Relaxed structures from a DFT study of N on O's site next to Na on Zn's site in ZnO (P63mc)

They can include metastable forms, forms that only their symmetry keeps from distorting, and reference structures, such as a clean host or a free molecule. Many lattices were held, and may come from another functional. Learned potentials proposed many of the starting structures, and made any amorphous part.

A supercell with the defect (1 N, 1 Na, 69 O and 69 Zn atoms, charge +2, net moment 2 μB), relaxed in HSE06:
140
Lattice="0 11.2078 -5.2115 8.0885 -8.4059 -5.2115 -8.0885 -8.4059 -5.2115" pbc="T T T"
O 0.01 -9.321 -13.683
O -0.035 -3.708 -13.586
Zn 1.593 -4.7 -13.018
Zn -3.217 -1.869 -13.027
Zn 3.217 -1.866 -13.005
Zn 0.001 -1.831 -12.951
Zn -0.012 -7.464 -12.932
Zn -1.632 -4.656 -12.932
O -0.017 -13.075 -11.063
O -1.599 -10.258 -11.057
O -3.204 -7.478 -11.064
O -3.169 -1.926 -11.058
O -4.733 0.807 -11.123
O 4.841 0.924 -11.064
O 1.607 -10.301 -11.039
O -0.018 -7.504 -10.987
O 3.238 -7.502 -11.012
O -1.601 -4.699 -10.993
O 1.599 -4.659 -11.026
O 0.005 -1.874 -10.993
O 3.226 -1.863 -11.034
O -1.606 0.921 -11.024
O 1.596 0.901 -11.033
Zn 1.61 -12.16 -10.4
Zn -1.629 -12.09 -10.407
Zn 0.012 -9.358 -10.372
Zn -1.608 -6.558 -10.365
Zn 1.617 -6.538 -10.448
Zn -3.206 -3.755 -10.389
Zn 0.004 -3.737 -10.37
Zn 3.21 -3.739 -10.43
Zn -4.743 -0.982 -10.424
Zn -1.607 -0.93 -10.387
Zn 1.61 -0.948 -10.372
Zn 4.832 -0.942 -10.422
Zn -3.268 1.834 -10.431
Zn -0.012 1.863 -10.416
Zn 3.161 1.858 -10.439
Zn -0.363 -14.765 -10.251
Na -6.653 1.167 -10.283
Zn 6.047 2.126 -10.265
O -3.216 -9.332 -8.46
O -4.783 -6.495 -8.515
O 1.62 -6.54 -8.456
O -6.472 -3.723 -8.461
O 3.244 -3.734 -8.455
O 6.489 -3.717 -8.472
O -4.854 -0.936 -8.452
O 4.875 -0.932 -8.461
O 3.26 1.868 -8.46
O 4.875 4.662 -8.468
O 1.61 -12.152 -8.434
O -1.606 -12.14 -8.442
O 0.001 -9.355 -8.411
O 3.228 -9.35 -8.421
O -1.605 -6.539 -8.405
O 4.851 -6.523 -8.447
O -3.233 -3.729 -8.422
O 0 -3.725 -8.385
O -1.612 -0.931 -8.399
O 1.617 -0.927 -8.384
O -3.248 1.863 -8.449
O 0.01 1.882 -8.43
O 6.478 1.877 -8.443
O -4.879 4.671 -8.441
O -1.632 4.66 -8.446
O 1.623 4.676 -8.448
O -6.493 1.839 -8.241
Zn 3.256 -1.878 -7.85
Zn 3.246 3.746 -7.852
Zn -1.639 6.523 -7.863
Zn -4.804 -10.299 -7.821
Zn -1.622 -10.274 -7.781
Zn 1.61 -10.288 -7.799
Zn 4.841 -10.28 -7.841
Zn -3.217 -7.482 -7.812
Zn 0.019 -7.48 -7.817
Zn 3.229 -7.47 -7.841
Zn -4.85 -4.655 -7.817
Zn -1.624 -4.676 -7.807
Zn 1.633 -4.682 -7.841
Zn 4.861 -4.654 -7.839
Zn -6.437 -1.864 -7.782
Zn -3.241 -1.862 -7.813
Zn -0.006 -1.865 -7.776
Zn 6.46 -1.868 -7.791
Zn -4.853 0.937 -7.784
Zn 4.847 0.909 -7.801
Zn -1.626 0.957 -7.846
Zn 1.624 0.959 -7.827
Zn -3.253 3.715 -7.83
Zn 0 3.752 -7.835
Zn 1.649 6.539 -7.841
N -6.17 -7.516 -6.106
O 3.206 -7.492 -5.851
O 6.329 -7.409 -5.871
O 1.64 -4.678 -5.852
O 4.863 -4.62 -5.863
O 3.28 -1.862 -5.875
O -1.625 0.97 -5.854
O -3.275 3.72 -5.857
O 3.271 3.755 -5.878
O -1.662 6.508 -5.874
O -3.194 -7.492 -5.839
O 0.016 -7.485 -5.836
O -4.855 -4.664 -5.841
O -1.638 -4.686 -5.821
O -3.258 -1.867 -5.832
O 1.634 0.977 -5.824
O 0.006 3.785 -5.846
O 1.642 6.555 -5.845
O -0.01 -1.866 -5.732
O -7.21 -7.969 -5.587
Zn 0.004 -3.811 -5.282
Zn -1.686 -0.879 -5.283
Zn 1.687 -0.916 -5.346
Zn -0.019 1.907 -5.271
Zn 3.301 1.899 -5.281
Zn -1.585 -6.565 -5.216
Zn 1.605 -6.541 -5.217
Zn 4.71 -6.438 -5.222
Zn -3.236 -3.719 -5.211
Zn 3.235 -3.712 -5.231
Zn -4.881 -0.947 -5.186
Zn 4.878 -0.928 -5.206
Zn -3.265 1.864 -5.211
Zn -1.679 4.596 -5.232
Zn 1.674 4.626 -5.224
Zn -4.662 -6.458 -5.145
Zn -0.031 6.925 -5.067
O 3.252 -3.76 -3.265
O 1.664 -0.95 -3.31
O 0.003 1.874 -3.269
O 0.003 -3.757 -3.239
O -3.248 -3.739 -3.23
Zn 0.005 -1.863 -3.222
O -1.632 -0.912 -3.242
Zn 1.675 0.959 -2.976
Zn -1.622 0.965 -2.638
Zn 0.006 3.743 -2.621
